Calculated properties

DFT-PBE gives InGaCdO4 (R3m) a volumetric mass density of 6.467 g/cc, a ⟨dNN⟩ of 2.064 Å, a length of lattice vector a of 3.425 Å, a c-axis lattice parameter of 27.38 Å and a mean distance d_avg of the 4 nearest atoms from the Cd site of 2.180 Å.